Computed values

At the HLE17 level, Y4In3BN8 (P3m1) shows a me* of 0.11 m_e.
At the sX-LDA level, ordered GaTe0.5S0.5 (R3m) shows a me* of 0.19 m_e.
According to PBEsol, AuSr2SbO6 (C2/m) (on the lattice of Sr2AuBiO6) (remark: doubtful) has a me* of 3.59 m_e.
According to LMBJ, AlBaBO3F2 (P63/m) has a me* of 1.33 m_e.
At the r2SCAN level, TaNaAgLiTe4 (P222) (on the lattice of LiAgCuTaTe4) (remark: doubtful) shows a me* of 1.61 m_e.
According to r²SCAN+rVV10, Al3ScC3 (P63/mmc) (remark: doubtful: the gap is so narrow that the bands may be inverted) has a me* of 0.38 m_e.
At the PBEsol level, FeCuCl3Br (P1) (remark: doubtful) shows a me* of 3.99 m_e.
According to PBEsol, NbNaI5Cl (P1) (remark: doubtful) has a me* of 0.91 m_e.
At the r2SCAN level, ScY3O6 (R3) (+1.6% uniaxial strain along [0001]) shows a me* of 1.71 m_e.
According to r²SCAN+rVV10, NbBiPb2O6 (R3) has a me* of 0.83 m_e.
At the r2SCAN level, AlGa2P3 (Cm) (+2% biaxial strain in the (010) plane, other dimensions held) shows a me* of 0.29 m_e.
According to PBEsol, ordered Si0.5Ge1.5N2O (P1) (+4.5% biaxial strain in the (001) plane, other dimensions held) has a me* of 0.33 m_e.
At the TASK level, BTe (Fmm2) (+1.12% shear strain between [010] and [100]) (remark: doubtful) shows a me* of 0.37 m_e.
According to PBEsol, K2CaSnO4 (P2/m) has a me* of 0.34 m_e.
Experiment gives unstrained ZnSe (F-43m) an electron mass of 0.16 m_e (298 K, density-of-states). According to PBEsol, ZnSe (R3m) (+0.5% biaxial strain in the (0001) plane) has a me* of 0.09 m_e.
In experiments on unstrained InS (orthorhombic, Pnnm), the electron mass is 0.4 m_e. At the PBEsol level, InS (Pnnm) (-1.5% uniaxial strain along [100]) (remark: doubtful: it relaxed to a cell whose proportions differ from the given one's by over 8%) shows a me* of 0.23 m_e.